r²SCAN+rVV10 predicts that tricarbonyl(trimethylenemethane)ruthenium adsorbed on a full inhibitor layer of butanethiol (bound by BuSH + OH* → C4H9S* + H2O; 5.8 per nm²), less one molecule per cell, on hydroxylated hexagonal La2O3(0001), with 10.0 OH per nm² (1.20 nm² cell) (remark: the slab has a lower form; the surface has many forms, and lower ones may exist) has a nearest molecule-to-inhibitor H-H distance of 2.23 angstrom, a height of the precursor's Ru relative to the undisturbed layer's topmost non-H atom of 1.6 angstrom and a Bader charge of the adsorbate of -0.01 e.